MS2 run on Ti2Te (I4/mmm) finished: formation energy = -0.50 eV per atom
SOGGA run on AsGa2InN2 (P3m1, #156) (remark: without LO-TO splitting) finished: highest zone-center phonon frequency = 603 cm⁻¹
HISS+SOC run on B2Ti2W (P4/mbm, #127) finished: calculated band gap = 0.00 eV
DFT-PBEsol run on CsRbTe (P42/mmc, #131) finished: lowest optical phonon at the zone centre (negative if imaginary) = 40.63 cm⁻¹, mean electronic relative permittivity = 3.595, long-wavelength refractive index (mean over directions) = 1.896, birefringence (extraordinary less ordinary index) = 0.000